According to DFT (r2SCAN), an O atom (bonded to 4 In; to 3 In without the defect; 2.80 Å from the defect) at an O vacancy with one H 2.8 Å away (charge -1; as H on metal; the missing O was bonded to 3 In; the metals nearest to the vacant site are In at 1.4 Å, Zn at 2.0 Å, Zn at 2.4 Å, In at 2.5 Å and Zn at 3.2 Å) in a-In-Zn-O (cation ratio In:Zn = 2:1) (remark: such values missed their lab check; a learned potential made the glass; the structure isn't a minimum in HSE06; it may ionize in a larger cell; metals trap two of the electrons, and in HSE06 such forms are almost never as stable as charge +1) has a ¹⁷O quadrupole coupling C_Q (eQV_zz/h) of 3.16 MHz and an EFG asymmetry parameter η of 0.42.
According to HSE06-D3(BJ)//r2SCAN+rVV10, the reaction O-B(OMe)2* + H2O → O-B(OH)(OMe)* + MeOH (co-reactant's ligand exchange; following O-H* + B(OMe)3 → O-B(OMe)2* + MeOH; the grafted B is bonded to one O of the surface) on α-cristobalite SiO2(101) with 4.9 single silanols per nm² (1.63 nm² cell) has a theoretical thin-slab band gap including surface states before the reaction of 7.12 eV, an E_HOMO (slab, vs. vacuum, before reaction) of -8.23 eV, an energy of the slab's lowest unoccupied state relative to the vacuum level before reaction of -1.10 eV, a theoretical transition-state bandgap of the thin slab with surface states included of 6.55 eV, a theoretical gap between the highest occupied and lowest unoccupied levels of the reacted thin slab (surface states included, any gaseous product removed) of 7.14 eV and an ε_HOMO of the product slab relative to the vacuum level after removal of any volatile product of -8.61 eV.
According to HSE06 ΔSCF on r2SCAN+rVV10 geometries, a Cl atom (bonded to H, and to Hf of the surface; donating an H bond to F) of intact adsorbed HCl on amorphous HfO2 surface with F at an areal density of 6.7 atoms/nm² (θ = 0.84 nm⁻²) (remark: not checked against measurements; one small patch, and a learned potential made the glass; the surface is metastable, as it has a lower form; at best metastable, as a reacted form is lower) has a Cl 2p3/2 binding energy shift relative to Cl bonded to H in gas-phase HCl of -0.38 eV.
At the HSE06//r2SCAN+rVV10 level, Ge(110), with one H on each top Ge atom, after adsorbing 2.2 HCl per nm² (1.36 nm² cell) (remark: a rebuilt layer, which a real surface needn't reach; r2SCAN+rVV10 missed its lab check on level shifts) shows a HOMO level of the slab's upper half relative to vacuum of -5.23 eV and a conduction band minimum of the slab's upper half relative to vacuum of -3.71 eV.